{"formula": "Pd2Si", "sg": "P63/mmc", "case": "at 16 GPa", "xc": "rev-vdW-DF2", "average DOS within approximately ±0.2 eV of the Fermi level [states/eV per atom]": 0.415}
{"formula": "Zr2TiPtSi4", "sg": "Pm, #6", "case": "-1% equibiaxial strain in (100)", "xc": "DFT (r2SCAN)", "average DOS within approximately ±0.2 eV of the Fermi level [states/eV per atom]": 0.388, "energy difference ΔE with respect to the unstrained lattice [meV atom⁻¹]": 2.357, "mean in-plane normal stress in the tension-positive convention [GPa]": -2.254}